[r2SCAN meta-GGA] Al₃Cs₂RbSi₃ (P6₃/mcm), face: (0 0 1): share of the equilibrium shape on {0001} = 25 %
[r2SCAN meta-GGA] CaO₄Y₂ (Pnma): density = 4.85 g/cm³, energy above competing phases = 60 meV/atom, cohesive energy = 6.72 eV/atom
[r2SCAN meta-GGA] NiY₃ (Cmcm), NSP calculation: energy of formation = -0.16 eV per atom
[r2SCAN meta-GGA] AlTiW₂ (Fm-3m): density = 11.87 g/cm³, energy above competing phases = 462 meV/atom, cohesive energy = 5.82 eV/atom, states at Fermi level = 1.45 per eV per atom
[DFT (PBEsol)] C₂NTaTcW (Amm2): net moment = 0.00 μB per atom
[r2SCAN meta-GGA] CuO₅TaTi (Pnma): volume = 14.3 Å³ per atom
[r2SCAN meta-GGA] HfTiO4 (C2/c): volume = 10.5 Å³ per atom
[r²SCAN+D4] Al₂Te₄Zr (P-3m1): bulk modulus = 29 GPa
[r2SCAN meta-GGA] NdNi₂Si₂ (I4/mmm): density = 6.76 g/cm³, energy above competing phases = -50 meV/atom, states at Fermi level = 0.61 per eV per atom
[the study of doping limits (r²SCAN, against HSE06's band edges)] Ir₈K₁₅O₃₀Sc₇ (C2/m): p-type doping limit above the valence-band top = -1.63 eV
[r²SCAN+rVV10] GdIn13Se21 (R3) (remark: the magnetic order is undecided): largest atomic moment = 6.98 μB, magnetisation = 0.08 T, lead of parallel spins over the best other order = 0.0 meV per magnetic atom
[r2SCAN meta-GGA] AsHf₆N₁₂Zr₇ (P-6m2): energy of formation = -1.87 eV per atom
[r2SCAN meta-GGA] Ag₂Lu₃Zn₂ (I4/mmm), (107) slab: surface energy = 1.31 J/m²
[r²SCAN+rVV10] titanium diantimonide (I4/mcm), (211) slab: surface energy = 1.18 J/m²
[r²SCAN+rVV10] Cs2C14Te3 (P1): density = 3.41 g/cm³, energy above competing phases = 59 meV/atom, cohesive energy = 6.34 eV/atom, states at Fermi level = 0.10 per eV per atom
[r²SCAN+rVV10] niobium oxide trifluoride (Imm2): energy of formation = -3.22 eV per atom
[r2SCAN meta-GGA] Ge₃Y (Cmcm), (010) slab: surface energy = 1.00 J/m²
[r2SCAN meta-GGA] BeGaO₄V (Pnma): volume = 9.2 Å³ per atom
[DFT (PBEsol)] NaO₈Sr₆ (P2₁/m): shear modulus = 42 GPa, Young's modulus = 106 GPa
[r2SCAN meta-GGA] Mo3P4 (P63/mmc): energy of formation = -0.52 eV per atom
[r2SCAN meta-GGA] Al₃F₁₄H₄K₆Na₃ (Immm): theoretical band gap = 4.89 eV
[r2SCAN meta-GGA] SrSnTe2 (Pmn21), (101) surface: surface energy = 0.26 J/m²
[G0W0 with the Bethe-Salpeter equation (from r²SCAN)] Sr23HgSi8O40 (P2): theoretical optical gap by G0W0 and the Bethe-Salpeter equation = 4.14 eV, theoretical binding energy of the exciton that the optical gap counts = 0.90 eV
[r2SCAN meta-GGA] Ni3Sn-type InNi₃: net moment = 0.00 μB per atom